Simulation summary

With r2SCAN on HSE06 geometries, we obtain for Al on Zr's site next to Y on Hf's site in HfZrO4 (Pc) (polar orthorhombic phase, Hf and Zr in alternate (001) planes, charge -1, spin 1/2, about C1 symmetry, nucleus: Zr with 7 O at 2.02 to 2.40 Å, 2.4 Å from the atom with the most spin) (remark: this charge is never the stable one; the isotropic part lacks core polarization; in a test radical the isotropic part was over 25% off the all-electron value) an axial ⁹¹Zr hyperfine coupling b (A∥ = a + 2b) of -0.25 MHz.
With PBEsol ΔSCF on r2SCAN+rVV10 geometries, we obtain for an F atom (in F4W; bonded to W; one of 2 alike) of the adsorbed product of the step WF5* → WF4* + F* (earlier: WF6 dissociates at its bond to F) on bare Co(0001) slab (adsorbed at a surface density of 1.19 × 10¹⁴ per cm²) (remark: its lab check passed, but had no case like this; the product may have lower forms) a core-level F 1s binding energy (from the Fermi level, calibrated to one measured line) of 684.67 eV.
With binary-encounter-Bethe (BEB) theory on G0W0 levels//ωB97X-D3(BJ), we obtain for gaseous ZrCpF2 (name: (cyclopentadienyl)difluorozirconium) (remark: not checked against measurements) a total electron-impact ionization cross section at 8 eV of 0.195 Å², a total electron-impact ionization cross section at 10 eV of 0.603 Å², a total electron-impact ionization cross section at 12 eV of 1.44 Å², a total electron-impact ionization cross section at 15 eV of 2.90 Å², a total electron-impact ionization cross section at 20 eV of 6.51 Å² and a total electron-impact ionization cross section at 30 eV of 11.9 Å².
Calculations on interstitial Au (Au_i) in cristobalite-like germanium(IV) selenide (No. 122) with HSE06 (remark: a lower state may be missing; this method missed its lab check on levels) yield a zero phonon line (hole capture at charge 0) of 2.08 eV, a relaxation energy (hole capture at charge 0) of 0.80 eV, a mean phonon energy (hole capture at charge 0) of 18 meV, a lower bound on the Huang Rhys factor (hole capture at charge 0) of 44.8, a classical barrier to nonradiative capture (hole capture at charge 0) of 0.51 eV and an emission peak if radiative (hole capture at charge 0) of 1.28 eV.